* ZrO₂:Be (3.12 cat%) in the monoclinic P21/c phase with compensating V_O on 1.56% of sites, stress-free, one quasi-random Zr31BeO63 cell: DFT (LDA) (remark: not checked against measurements) smallest pseudocubic lattice constant 5.077 Å, intermediate axis length of the pseudocubic unit cell 5.173 Å, longest cell edge in the pseudocubic setting 5.249 Å
* P21/c monoclinic phase of ZrO₂ with C dopants occupying 6.25% of cation sites, stress-free, one quasi-random Zr30C2O64 cell: DFT (r2SCAN) (remark: not checked against measurements) smallest pseudocubic lattice constant 5.182 Å, intermediate axis length of the pseudocubic unit cell 5.188 Å, longest cell edge in the pseudocubic setting 5.343 Å
* m-ZrO₂ (P21/c), clamped to the polar phase's (001) plane at +2% biaxial strain, in its own lowest orientation: r²SCAN+rVV10 (remark: not checked against measurements) smallest pseudocubic lattice constant 5.155 Å, intermediate axis length of the pseudocubic unit cell 5.162 Å, longest cell edge in the pseudocubic setting 5.376 Å
* polar Pca2₁ phase of Hf₀.₅Zr₀.₅O₂ with 3.12 cat.% Ca and compensating vacancies on 1.56% of O sites, clamped to the polar phase's (001) plane at -3% biaxial strain, in its own lowest orientation, one quasi-random Zr16Hf15CaO63 cell: DFT (PBEsol) (remark: not checked against measurements) smallest pseudocubic lattice constant 4.888 Å, intermediate axis length of the pseudocubic unit cell 5.088 Å, longest cell edge in the pseudocubic setting 5.307 Å
* HfO₂ in the tetragonal P42/nmc phase with 6.25% lanthanum and 6.25% niobium substitution on the cation sublattice, clamped to the polar phase's (001) plane at 0% biaxial strain, in its own lowest orientation, one quasi-random Hf28La2Nb2O64 cell: DFT (PBEsol) (remark: not checked against measurements; the tetragonal cell is distorted, and is tetragonal only on average) smallest pseudocubic lattice constant 5.056 Å, intermediate axis length of the pseudocubic unit cell 5.095 Å, longest cell edge in the pseudocubic setting 5.252 Å
* Si-doped t-HfO₂ (P42/nmc, 6.25% Si on cation sites), clamped to the polar phase's (111) plane at -3% biaxial strain, in its own lowest orientation, one quasi-random Hf30Si2O64 cell: r²SCAN+rVV10 (remark: not checked against measurements; the tetragonal cell is distorted, and is tetragonal only on average) smallest pseudocubic lattice constant 5.025 Å, intermediate axis length of the pseudocubic unit cell 5.080 Å, longest cell edge in the pseudocubic setting 5.212 Å
* (Sc, W) co-doped monoclinic Hf₀.₅Zr₀.₅O₂ (P21/c) with 6.25% Sc and 3.12% W on the cation sites, stress-free, one quasi-random Zr15Hf14Sc2WO64 cell: hybrid DFT (HSE06) (remark: not checked against measurements) smallest pseudocubic lattice constant 5.130 Å, intermediate axis length of the pseudocubic unit cell 5.175 Å, longest cell edge in the pseudocubic setting 5.309 Å
* P21/c monoclinic phase of ZrO₂ with Ti dopants occupying 12.5% of cation sites, clamped to the polar phase's (001) plane at +2% biaxial strain, in its own lowest orientation, one quasi-random Zr28Ti4O64 cell: DFT (PBEsol) (remark: not checked against measurements) smallest pseudocubic lattice constant 5.105 Å, intermediate axis length of the pseudocubic unit cell 5.107 Å, longest cell edge in the pseudocubic setting 5.346 Å
* monoclinic (P21/c) HfO2 with Sc on 12.5% of the cation sites and F on 6.25% of the anion sites, stress-free, one quasi-random Hf28Sc4O60F4 cell: DFT (r2SCAN) (remark: not checked against measurements) smallest pseudocubic lattice constant 5.125 Å, intermediate axis length of the pseudocubic unit cell 5.167 Å, longest cell edge in the pseudocubic setting 5.301 Å
* P21/c monoclinic phase of Hf₀.₅Zr₀.₅O₂ with Ge dopants occupying 18.8% of cation sites, stress-free, one quasi-random Hf13Zr13Ge6O64 cell: r²SCAN+rVV10 (remark: not checked against measurements; the monoclinic phase is strongly distorted) smallest pseudocubic lattice constant 5.057 Å, intermediate axis length of the pseudocubic unit cell 5.062 Å, longest cell edge in the pseudocubic setting 5.356 Å
* tetragonal (P42/nmc) ZrO2 with La on 12.5% of the cation sites and compensating vacancies on 3.12% of the O sites, clamped to the polar phase's (111) plane at +2% biaxial strain, in its own lowest orientation, one quasi-random Zr28La4O62 cell: DFT (r2SCAN) (remark: not checked against measurements; the tetragonal cell is distorted, and is tetragonal only on average) smallest pseudocubic lattice constant 5.216 Å, intermediate axis length of the pseudocubic unit cell 5.219 Å, longest cell edge in the pseudocubic setting 5.294 Å
* Pbca HfO₂ doped with 6.25% Sn on the cation sublattice plus 1.56% uncompensated vacancies on the O sublattice, stress-free, one quasi-random Hf30Sn2O63 cell: DFT (LDA) (remark: not checked against measurements) smallest pseudocubic lattice constant 4.941 Å, intermediate axis length of the pseudocubic unit cell 5.014 Å, longest cell edge in the pseudocubic setting 5.183 Å
* Sc/F co-substituted tetragonal ZrO₂ of space group P42/nmc, with Sc on 12.5% of cation sites and F on 6.25% of anion sites, stress-free, one quasi-random Zr28Sc4O60F4 cell: DFT (PBEsol) (remark: not checked against measurements; the tetragonal cell has distorted in this method) smallest pseudocubic lattice constant 5.076 Å, intermediate axis length of the pseudocubic unit cell 5.083 Å, longest cell edge in the pseudocubic setting 5.198 Å
* antipolar orthorhombic (Pbca) Hf0.5Zr0.5O2 with Mn on 9.38% of the cation sites and compensating vacancies on 4.69% of the O sites, stress-free, one quasi-random Zr15Hf14Mn3O61 cell: DFT (LDA) (remark: not checked against measurements) smallest pseudocubic lattice constant 4.984 Å, intermediate axis length of the pseudocubic unit cell 5.039 Å, longest cell edge in the pseudocubic setting 5.137 Å
* antipolar o-HfO₂ (Pbca) with 12.5% Al cation substitution compensated by 3.12% vacancies on the O sublattice, stress-free, one quasi-random Hf28Al4O62 cell: DFT (LDA) (remark: not checked against measurements) smallest pseudocubic lattice constant 4.918 Å, intermediate axis length of the pseudocubic unit cell 4.972 Å, longest cell edge in the pseudocubic setting 5.119 Å
* tetragonal (P42/nmc) Hf0.5Zr0.5O2 with Gd on 6.25% of the cation sites, Sc on 6.25% of the cation sites and compensating vacancies on 3.12% of the O sites, stress-free, one quasi-random Hf14Zr14Gd2Sc2O62 cell: hybrid DFT (HSE06) (remark: not checked against measurements; the tetragonal cell is distorted, and is tetragonal only on average) smallest pseudocubic lattice constant 5.096 Å, intermediate axis length of the pseudocubic unit cell 5.096 Å, longest cell edge in the pseudocubic setting 5.161 Å
* tetragonal (P42/nmc) HfO2 with N on 1.56% of the anion sites and F on 1.56% of the anion sites, stress-free, Hf32O62NF cell: r²SCAN+rVV10 (remark: not checked against measurements) smallest pseudocubic lattice constant 5.053 Å, intermediate axis length of the pseudocubic unit cell 5.053 Å, longest cell edge in the pseudocubic setting 5.178 Å
* ZrO₂ in the tetragonal P42/nmc phase with 12.5% aluminum and 6.25% molybdenum substitution on the cation sublattice, stress-free, one quasi-random Zr26Al4Mo2O64 cell: r²SCAN+rVV10 (remark: not checked against measurements; the tetragonal cell is distorted, and is tetragonal only on average) smallest pseudocubic lattice constant 5.034 Å, intermediate axis length of the pseudocubic unit cell 5.053 Å, longest cell edge in the pseudocubic setting 5.226 Å
* Hf₀.₅Zr₀.₅O₂ in the tetragonal P42/nmc phase with 6.25% yttrium and 6.25% tantalum substitution on the cation sublattice, stress-free, one quasi-random Hf14Zr14Y2Ta2O64 cell: DFT (LDA) (remark: not checked against measurements) smallest pseudocubic lattice constant 5.026 Å, intermediate axis length of the pseudocubic unit cell 5.041 Å, longest cell edge in the pseudocubic setting 5.104 Å
* P21/c monoclinic phase of Hf₀.₅Zr₀.₅O₂ with Sn dopants occupying 6.25% of cation sites, clamped to the polar phase's (111) plane at 0% biaxial strain, in its own lowest orientation, one quasi-random Hf15Zr15Sn2O64 cell: r²SCAN+rVV10 (remark: not checked against measurements; the monoclinic phase is strongly distorted) smallest pseudocubic lattice constant 5.066 Å, intermediate axis length of the pseudocubic unit cell 5.179 Å, longest cell edge in the pseudocubic setting 5.400 Å
* antipolar orthorhombic (Pbca) ZrO2 with Ca on 3.12% of the cation sites and compensating vacancies on 1.56% of the O sites, clamped to the polar phase's (111) plane at -1% biaxial strain, in its own lowest orientation, one quasi-random Zr31CaO63 cell: DFT (r2SCAN) (remark: not checked against measurements) smallest pseudocubic lattice constant 5.041 Å, intermediate axis length of the pseudocubic unit cell 5.102 Å, longest cell edge in the pseudocubic setting 5.262 Å
* charge-compensated Al-doped tetragonal Hf₀.₅Zr₀.₅O₂ (P42/nmc) with Al on 6.25% of cation sites and vacancies on 1.56% of O sites, clamped to the polar phase's (111) plane at 0% biaxial strain, in its own lowest orientation, one quasi-random Hf15Zr15Al2O63 cell: DFT (LDA) (remark: not checked against measurements; the tetragonal cell is distorted, and is tetragonal only on average) smallest pseudocubic lattice constant 5.018 Å, intermediate axis length of the pseudocubic unit cell 5.026 Å, longest cell edge in the pseudocubic setting 5.120 Å
* monoclinic (P21/c) ZrO2 with Al on 3.12% of the cation sites, Y on 3.12% of the cation sites and compensating vacancies on 1.56% of the O sites, stress-free, one quasi-random Zr30AlYO63 cell: DFT (PBEsol) (remark: not checked against measurements) smallest pseudocubic lattice constant 5.137 Å, intermediate axis length of the pseudocubic unit cell 5.203 Å, longest cell edge in the pseudocubic setting 5.284 Å
* polar Pca2₁ phase of ZrO₂ with 6.25 cat.% Al and compensating vacancies on 1.56% of O sites, clamped to the polar phase's (001) plane at +2% biaxial strain, in its own lowest orientation, one quasi-random Zr30Al2O63 cell: DFT (r2SCAN) (remark: not checked against measurements) smallest pseudocubic lattice constant 4.999 Å, intermediate axis length of the pseudocubic unit cell 5.155 Å, longest cell edge in the pseudocubic setting 5.382 Å
* 6.25 cat.% Gd + 3.12 cat.% Ce co-doped tetragonal Hf₀.₅Zr₀.₅O₂ (P42/nmc) with compensating O vacancies on 1.56% of O sites, stress-free, one quasi-random Zr15Hf14Gd2CeO63 cell: r²SCAN+rVV10 (remark: not checked against measurements) smallest pseudocubic lattice constant 5.102 Å, intermediate axis length of the pseudocubic unit cell 5.121 Å, longest cell edge in the pseudocubic setting 5.175 Å
* tetragonal (P42/nmc) Hf0.5Zr0.5O2 with S on 3.12% of the anion sites, stress-free, one quasi-random Hf16Zr16O62S2 cell: hybrid DFT (HSE06) (remark: not checked against measurements; the tetragonal cell is distorted, and is tetragonal only on average) smallest pseudocubic lattice constant 5.120 Å, intermediate axis length of the pseudocubic unit cell 5.135 Å, longest cell edge in the pseudocubic setting 5.286 Å
* monoclinic (P21/c) HfO2 with Sr on 3.12% of the cation sites and compensating vacancies on 1.56% of the O sites, clamped to the polar phase's (001) plane at -2% biaxial strain, in its own lowest orientation, one quasi-random Hf31SrO63 cell: DFT (PBEsol) (remark: not checked against measurements) smallest pseudocubic lattice constant 4.922 Å, intermediate axis length of the pseudocubic unit cell 5.135 Å, longest cell edge in the pseudocubic setting 5.357 Å
* tetragonal (P42/nmc) Hf0.5Zr0.5O2 with La on 6.25% of the cation sites, Ge on 3.12% of the cation sites and compensating vacancies on 1.56% of the O sites, stress-free, one quasi-random Zr15Hf14La2GeO63 cell: r²SCAN+rVV10 (remark: not checked against measurements) smallest pseudocubic lattice constant 5.108 Å, intermediate axis length of the pseudocubic unit cell 5.108 Å, longest cell edge in the pseudocubic setting 5.187 Å
* antipolar orthorhombic (Pbca) Hf0.25Zr0.75O2 with Ce on 3.12% of the cation sites, stress-free, one quasi-random Zr24Hf7CeO64 cell: DFT (r2SCAN) smallest pseudocubic lattice constant 5.051 Å, intermediate axis length of the pseudocubic unit cell 5.103 Å, longest cell edge in the pseudocubic setting 5.269 Å
* Nb/N co-substituted tetragonal HfO₂ of space group P42/nmc, with Nb on 12.5% of cation sites and N on 6.25% of anion sites, stress-free, one quasi-random Hf28Nb4O60N4 cell: DFT (r2SCAN) (remark: not checked against measurements) smallest pseudocubic lattice constant 5.057 Å, intermediate axis length of the pseudocubic unit cell 5.066 Å, longest cell edge in the pseudocubic setting 5.228 Å
* orthorhombic antipolar HfO₂ (space group No. 61, Pbca) containing germanium on 18.8% of its cation sites, stress-free, one quasi-random Hf26Ge6O64 cell: DFT (r2SCAN) (remark: not checked against measurements) smallest pseudocubic lattice constant 4.979 Å, intermediate axis length of the pseudocubic unit cell 5.039 Å, longest cell edge in the pseudocubic setting 5.181 Å
* monoclinic (P21/c) ZrO2 with Mg on 9.38% of the cation sites and compensating vacancies on 4.69% of the O sites, stress-free, one quasi-random Zr29Mg3O61 cell: DFT (PBEsol) (remark: not checked against measurements) smallest pseudocubic lattice constant 5.141 Å, intermediate axis length of the pseudocubic unit cell 5.173 Å, longest cell edge in the pseudocubic setting 5.290 Å